Simulation summary

tetragonal La2Pd2Pt5Sb [P4/mbm] was studied in r2SCAN, where its plasma energy ħω_p equals 2.30 eV, its √⟨v_F²⟩ equals 3.63 ×10⁵ m/s, its product of resistivity and mean free path equals 37.1 ×10⁻¹⁶ Ω m², its smallest principal plasma frequency equals 2.19 eV, its maximum plasma energy ħω_p equals 2.49 eV and its ρλ along the most favorable axis equals 31.7 ×10⁻¹⁶ Ω m².

orthorhombic Rb2Pt3US6 [Fmmm] was studied in r2SCAN, where its normalized first moment of the occupied U 5f projected density of states about the VBM equals -0.82 eV, its occupation n_3p per S atom equals 4.6 and its normalized first moment of the occupied S 3p projected density of states about the VBM equals -3.61 eV.

cubic Ba2AmSnO6 [Fm-3m] was studied in r2SCAN, where its average electron effective mass equals 1.40 m₀.

Within r2SCAN, tetragonal YHf4Ir5 [P4/mmm] is found to have a spectral width of the hyperbolic regime of 0.05 eV and a mean interband ε″ (800–2500 nm) of 35.

monoclinic Zr2RhIrBi2 [Pm] was studied in r2SCAN, where its average electron effective mass equals 0.28 m₀.

Within r2SCAN, orthorhombic YMn2C2 [Fddd] (remark: metallic, and in good metals electrons carry most of the heat) is found to have a K/G of 1.79, a speed of longitudinal sound waves of 6.15 km s⁻¹, a S-wave velocity V_S of 3.48 km s⁻¹, an average sound velocity of 3.87 km s⁻¹, a Debye temperature θ_D of 504 K and a minimum phonon thermal conductivity of 1.4 W/(m K).

Within r2SCAN, tetragonal Pt5AgP [P4/mmm] is found to have a reflectance at 450 nm of 56 %, a reflectance at 550 nm of 63 %, a reflectance at 633 nm of 67 % and a reflectance at 650 nm of 67 %.

Within r2SCAN, Sc2AuC [P63/mmc] is found to have an ε′(633 nm) of 17 and an optical dielectric constant (imaginary part, 633 nm) of 18.